DFT results

| Crystal | Symmetry | Case | Theory | Result |
|---|---|---|---|---|
| Na4Ge2Se5 | P-1 | (001) slab, terminated by half a layer of Na, with Se beneath | r2SCAN+rVV10 | outer atoms move out from slab middle (Na) -0.23 Å |
| Pd2Mg5 | P6_3/mmc | (0001) slab, terminated by half a layer of Mg, with 3 Mg beneath | r2SCAN | outer atoms move out from slab middle (Mg) -0.12 Å |
| double perovskite strontium yttrium tantalate | - | (010) slab, O-terminated, with O and SrO beneath | r2SCAN | outer atoms move out from slab middle (O) -0.36 Å |
| BiNiLa2 | Pnma | (101) slab, Bi-terminated, with La beneath | r2SCAN+rVV10 | outer atoms move out from slab middle (Bi) -0.12 Å |
| BiLa3O3 | C2/m | (100) slab, O-terminated, with La2Bi beneath | r2SCAN | outer atoms move out from slab middle (O) -0.17 Å |
| B1 cesium fluoride | - | (210) slab, terminated by half a layer of CsF, with CsF beneath | r2SCAN | outer atoms move out from slab middle (Cs) -0.04 Å; outer atoms move out from slab middle (F) -0.17 Å |
| Zr4N5 | C2/m | (101) slab, Zr-terminated, with Zr and 5 N beneath | r2SCAN | outer atoms move out from slab middle (Zr) -0.18 Å |
| HgKSbS3 | C2/c | (11-3) slab, terminated by half a layer of K, with S beneath | r2SCAN+rVV10 | outer atoms move out from slab middle (K) -0.17 Å |
| Sc4Sb3Se | Cmmm | (110) slab, terminated by half a layer of SbSe, with 2 Sc beneath | r2SCAN | outer atoms move out from slab middle (Se) -0.18 Å; outer atoms move out from slab middle (Sb) 0.15 Å |
| perovskite RuYO3 | - | (100) slab, terminated by 2 O, with Y beneath | r2SCAN | outer atoms move out from slab middle (O) -0.14 Å |
| Zn4HfMg | P6/mmm | (10-10) slab, terminated by 2 Zn, with MgHf beneath | r2SCAN | outer atoms move out from slab middle (Zn) 0.01 Å |
| CrO2 | Pnma | (101) surface, ending in O over O and CrO | r2SCAN | outer atoms move out from slab middle (O) -0.03 Å |